Crystal & Space group & Functional & Result & measured \\
\hline
rutile-type palladium difluoride & P4$_{2}$/mnm, tetragonal & r²SCAN & ρ 5.69 g/cm^3; E$_{hull}$ (compound itself excluded from the hull) -92 meV per atom; energy of cohesion 3.36 eV per atom & density = 5.8 g/cm³ (tetragonal); PdF2 (phase not stated): cohesive energy = 3.46 eV per atom (heats of formation) \\
CaTiF6 & Fm-3m & r²SCAN & ρ 2.40 g/cm^3; E$_{hull}$ (compound itself excluded from the hull) -22 meV per atom; energy of cohesion 5.40 eV per atom & - \\
Ga$_{2}$SrBr$_{6}$ & R3, rhombohedral & r2SCAN+rVV10 & ρ 3.89 g/cm^3; E$_{hull}$ (compound itself excluded from the hull) 16 meV per atom; energy of cohesion 3.23 eV per atom & - \\
GaAgHo & C2/m, monoclinic & r²SCAN & ρ 9.21 g/cm^3; E$_{hull}$ (compound itself excluded from the hull) 32 meV per atom; DOS at the Fermi level 0.42 per eV per atom & - \\
CuRh$_{2}$Th & P4/mmm, tetragonal & r²SCAN & ρ 12.26 g/cm^3; E$_{hull}$ (compound itself excluded from the hull) -41 meV per atom; energy of cohesion 5.84 eV per atom; DOS at the Fermi level 0.34 per eV per atom & - \\
CoNi$_{4}$O$_{8}$ & C2/m, monoclinic & r2SCAN+U & ρ 5.40 g/cm^3; E$_{hull}$ (compound itself excluded from the hull) 75 meV per atom; DOS at the Fermi level 0.12 per eV per atom & - \\
Sr3In4Al2 & Cm & r²SCAN & ρ 5.07 g/cm^3; E$_{hull}$ (compound itself excluded from the hull) 20 meV per atom; energy of cohesion 2.96 eV per atom; DOS at the Fermi level 0.26 per eV per atom & - \\
copper selenophosphate (Cu$_{3}$PSe$_{4}$) & I$\bar{4}$2m, tetragonal & r²SCAN & ρ 5.46 g/cm^3; E$_{hull}$ (compound itself excluded from the hull) -14 meV per atom; energy of cohesion 3.35 eV per atom & - \\